DFT results

| Crystal | Theory | Interface energy [J/m²] |
|---|---|---|
| film of Sb on AlN(000-1) | DFT-r2SCAN | 1.71 |